First-principles data

According to r2SCAN, of the electrons alone, at long wavelengths, NaLuF4 (P3) has a double refraction of 0.025 and a refractive index n of 1.523.